Simulation summary

formula	symmetry	theory	result
orthorhombic C10H8Cl2MnN2	Pban, orthorhombic	r2SCAN+rVV10	electrons per atom (filled shells, N 2p) 3.4; band centre from the valence band top (filled shells, N 2p) -5.23 eV; electrons per atom (filled shells, H 1s) 0.7; band centre from the valence band top (filled shells, H 1s) -6.85 eV; electrons per atom (filled shells, Mn 3d) 5.2; band centre from the valence band top (filled shells, Mn 3d) -2.14 eV
rhombohedral Li2BaMg2Ge2	R-3m, rhombohedral	r2SCAN	electrons per atom (filled shells, Ba 5p) 6.0; band centre from the Fermi level (filled shells, Ba 5p) -14.06 eV; electrons per atom (filled shells, Ge 4s) 1.7; band centre from the Fermi level (filled shells, Ge 4s) -8.14 eV; electrons per atom (filled shells, Ge 4p) 4.4; band centre from the Fermi level (filled shells, Ge 4p) -1.83 eV
triclinic C17H19MnO2	P-1, triclinic	r2SCAN+rVV10	electrons per atom (filled shells, O 2p) 4.5; band centre from the valence band top (filled shells, O 2p) -6.06 eV
rhombohedral ordered ZrAs0.5P0.5	R3m, rhombohedral	r2SCAN	electrons per atom (filled shells, Zr 4d) 3.1; band centre from the Fermi level (filled shells, Zr 4d) -3.04 eV; electrons per atom (filled shells, As 4s) 1.5; band centre from the Fermi level (filled shells, As 4s) -11.25 eV; electrons per atom (filled shells, As 4p) 3.8; band centre from the Fermi level (filled shells, As 4p) -3.22 eV
ZrNi2Ga5	I4/mmm	r2SCAN	electrons per atom (filled shells, Ga 4p) 2.2; band centre from the Fermi level (filled shells, Ga 4p) -4.25 eV
hexagonal ordered LaGa1.5Al1.5	P-6m2, hexagonal	r2SCAN	electrons per atom (filled shells, La 5d) 2.4; band centre from the Fermi level (filled shells, La 5d) -1.96 eV; electrons per atom (filled shells, La 4f) 0.1; band centre from the Fermi level (filled shells, La 4f) -1.33 eV; electrons per atom (filled shells, Ga 4s) 1.1; band centre from the Fermi level (filled shells, Ga 4s) -5.94 eV
cubic ordered InAs0.875P0.125	F-43m, cubic	r2SCAN+rVV10	electrons per atom (filled shells, In 5s) 1.0; band centre from the valence band top (filled shells, In 5s) -5.90 eV; electrons per atom (filled shells, In 5p) 1.7; electrons per atom (filled shells, As 4s) 1.5; band centre from the valence band top (filled shells, As 4s) -10.62 eV; electrons per atom (filled shells, As 4p) 3.8
monoclinic La6ON5	C2/m, monoclinic	r2SCAN	electrons per atom (filled shells, N 2p) 4.0; band centre from the Fermi level (filled shells, N 2p) -2.37 eV
orthorhombic PbSbO2At	Cmcm, orthorhombic	r2SCAN	electrons per atom (filled shells, Sb 5p) 1.6; band centre from the valence band top (filled shells, Sb 5p) -4.10 eV; electrons per atom (filled shells, O 2p) 5.0; band centre from the valence band top (filled shells, O 2p) -3.88 eV; electrons per atom (filled shells, At 6p) 5.3; band centre from the valence band top (filled shells, At 6p) -1.56 eV
tetragonal Gd9Bi5O5	P4/n, tetragonal	r2SCAN	electrons per atom (filled shells, Gd 5d) 1.7; band centre from the Fermi level (filled shells, Gd 5d) -3.89 eV; electrons per atom (filled shells, Gd 4f) 7.1; band centre from the Fermi level (filled shells, Gd 4f) -6.25 eV; electrons per atom (filled shells, Bi 6s) 1.6; band centre from the Fermi level (filled shells, Bi 6s) -11.39 eV
Y3IrPd2Sn3	P-62m	r2SCAN	electrons per atom (filled shells, Sn 5s) 1.3; band centre from the Fermi level (filled shells, Sn 5s) -7.72 eV; electrons per atom (filled shells, Sn 5p) 2.9; band centre from the Fermi level (filled shells, Sn 5p) -2.77 eV
orthorhombic ScAu4In	Cmmm, orthorhombic	r2SCAN	electrons per atom (filled shells, In 5p) 2.5; band centre from the Fermi level (filled shells, In 5p) -3.95 eV
orthorhombic Sr2ZnSbAs	Cmc2_1, orthorhombic	r2SCAN+rVV10	electrons per atom (filled shells, Zn 3d) 10; band centre from the valence band top (filled shells, Zn 3d) -7.34 eV; electrons per atom (filled shells, Sb 5s) 1.8; band centre from the valence band top (filled shells, Sb 5s) -8.89 eV; electrons per atom (filled shells, Sb 5p) 4.8; band centre from the valence band top (filled shells, Sb 5p) -1.78 eV
rhombohedral Zn2CoF6	R3, rhombohedral	r2SCAN+U	electrons per atom (filled shells, Zn 3d) 10; band centre from the valence band top (filled shells, Zn 3d) -4.16 eV; electrons per atom (filled shells, Co 3d) 7.1; band centre from the valence band top (filled shells, Co 3d) -2.03 eV; electrons per atom (filled shells, F 2p) 5.8; band centre from the valence band top (filled shells, F 2p) -3.88 eV
tetragonal Ta9O21(AsO4)	I-4, tetragonal	r2SCAN	electrons per atom (filled shells, O 2p) 4.9; band centre from the valence band top (filled shells, O 2p) -2.48 eV
Sr2Mn2O5	Pbam	r2SCAN+U	electrons per atom (filled shells, Mn 3d) 5.0; band centre from the valence band top (filled shells, Mn 3d) -3.40 eV; electrons per atom (filled shells, O 2p) 5.2; band centre from the valence band top (filled shells, O 2p) -2.51 eV
Y3Rh4As4	Immm	r2SCAN	electrons per atom (filled shells, Y 4d) 2.2; electrons per atom (filled shells, Rh 4d) 8.3; band centre from the Fermi level (filled shells, Rh 4d) -2.68 eV; electrons per atom (filled shells, As 4s) 1.5; band centre from the Fermi level (filled shells, As 4s) -11.97 eV; electrons per atom (filled shells, As 4p) 3.6
trigonal TaNbVO6	P-31c, trigonal	r2SCAN+U	electrons per atom (filled shells, O 2p) 4.9; band centre from the valence band top (filled shells, O 2p) -4.87 eV
monoclinic SnGeS3	P2_1/c, monoclinic	r2SCAN+rVV10	electrons per atom (filled shells, S 3p) 4.5; band centre from the valence band top (filled shells, S 3p) -3.06 eV
tetragonal C20H20AgF6N4P	I-4, tetragonal	r2SCAN+rVV10	electrons per atom (filled shells, N 2p) 3.6; band centre from the valence band top (filled shells, N 2p) -4.91 eV; electrons per atom (filled shells, H 1s) 0.7; band centre from the valence band top (filled shells, H 1s) -6.61 eV; electrons per atom (filled shells, F 2p) 5.6; band centre from the valence band top (filled shells, F 2p) -5.37 eV
rhombohedral LaAgTeS	R-3m, rhombohedral	r2SCAN+rVV10	electrons per atom (filled shells, Ag 4d) 9.9; band centre from the valence band top (filled shells, Ag 4d) -3.72 eV; electrons per atom (filled shells, La 5d) 1.8; electrons per atom (filled shells, La 4f) 0.2; band centre from the valence band top (filled shells, La 4f) -1.71 eV; electrons per atom (filled shells, Te 5s) 1.8
triclinic Li3Al(BO3)2	P-1, triclinic	r2SCAN	electrons per atom (filled shells, Al 3p) 0.7; band centre from the valence band top (filled shells, Al 3p) -4.33 eV; electrons per atom (filled shells, B 2p) 1.1; band centre from the valence band top (filled shells, B 2p) -4.38 eV; electrons per atom (filled shells, O 2p) 5.1; band centre from the valence band top (filled shells, O 2p) -2.74 eV
LaBi2O4Cl	P4/mmm	r2SCAN	electrons per atom (filled shells, La 5d) 1.1; band centre from the valence band top (filled shells, La 5d) -2.46 eV; electrons per atom (filled shells, La 4f) 0.2; band centre from the valence band top (filled shells, La 4f) -1.22 eV; electrons per atom (filled shells, Bi 6s) 1.7; band centre from the valence band top (filled shells, Bi 6s) -8.13 eV
hexagonal Ti6GeTe2	P-62m, hexagonal	r2SCAN	electrons per atom (filled shells, Ti 3d) 3.1; band centre from the Fermi level (filled shells, Ti 3d) -1.58 eV; electrons per atom (filled shells, Ge 4s) 1.3; band centre from the Fermi level (filled shells, Ge 4s) -9.55 eV; electrons per atom (filled shells, Ge 4p) 3.3; band centre from the Fermi level (filled shells, Ge 4p) -3.33 eV